DFT results

Q: What does PBEsol ΔSCF on r²SCAN+rVV10 geometries give for a surface Si atom (bonded to O and 2 Si, and to I of the adsorbate; 0.8 Å below the adsorbate-free surface's top heavy atom) beside reacted HI (split into I (on Si) and H (on Si)) on Si(100)-2×1 surface saturated with H–Si–Si–OH dimers, all oriented the same way within a row (surface coverage 0.85 nm⁻²) (remark: its lab check passed, but had no case like this; the surface is metastable, as it has a lower form; other products may be lower)?
A: The core-level Si 2p3/2 binding energy (from the vacuum level of the adsorbate-free surface, calibrated to one measured line) is 105.27 eV and the core-level Si 2p3/2 binding-energy shift (relative to the substrate's own line) is 1.56 eV.

Q: What does r²SCAN ΔSCF on r²SCAN+rVV10 geometries give for a surface Si atom (bonded to 3 N, and to O of the adsorbate; 0.3 Å above the adsorbate-free surface's top heavy atom; one of 2 alike) beside reacted acetylacetone (enol) (split into C5H7O2 (on Si) and H (on N)) on clean β-Si3N4(10-10) surface (surface coverage 0.76 nm⁻²) (remark: its lab check passed, but had no case like this; other products may be lower)?
A: The core-level Si 2p3/2 binding energy (from the vacuum level of the adsorbate-free surface, calibrated to one measured line) is 108.13 eV, the core-level Si 2p3/2 binding-energy shift (relative to the substrate's own line) is 0.74 eV, the initial-state part of the Si 2p3/2 shift (relative to the substrate's own line) is 0.58 eV and the final-state (screening) part of the Si 2p3/2 shift (relative to the substrate's own line) is 0.16 eV.

Task: estimate the HSE06 ΔSCF on r²SCAN+rVV10 geometries result for a surface Si atom (bonded to O and 2 C, and to O of the adsorbate; 1.2 Å below the adsorbate-free surface's top heavy atom) beside reacted trifluoroacetylacetone (enol) (turned into C6H8F3O2 (with CH3 from the slab, on Si)) on (101)-oriented α-cristobalite SiO2 with surface concentrations of 2.4 × 10¹⁴ OSi(CH3)3/cm² and 2.4 × 10¹⁴ OH/cm² (surface coverage 0.61 nm⁻²) (remark: its lab check passed, but had no case like this; one of several forms of this termination; other products may be lower).
Answer: core-level Si 2p3/2 binding energy (from the vacuum level of the adsorbate-free surface, calibrated to one measured line) 106.50 eV and core-level Si 2p3/2 binding-energy shift (relative to the substrate's own line) -1.37 eV

Q: What does r²SCAN ΔSCF on r²SCAN+rVV10 geometries give for a surface Si atom (bonded to Cl, Si and Ge, and to 2 O of the adsorbate; 1.3 Å below the adsorbate-free surface's top heavy atom) beside reacted H2O2 (split into 2 × OH (on Si)) on Cl/Si0.5Ge0.5(100)-(2×1) with two Cl per dimer, one on each atom (surface coverage 0.82 nm⁻²) (remark: one random arrangement of the alloy; other products may be lower)?
A: The core-level Si 2p3/2 binding energy (from the vacuum level of the adsorbate-free surface, calibrated to one measured line) is 107.03 eV, the core-level Si 2p3/2 binding-energy shift (relative to the substrate's own line) is 1.72 eV, the initial-state part of the Si 2p3/2 shift (relative to the substrate's own line) is 1.15 eV and the final-state (screening) part of the Si 2p3/2 shift (relative to the substrate's own line) is 0.57 eV.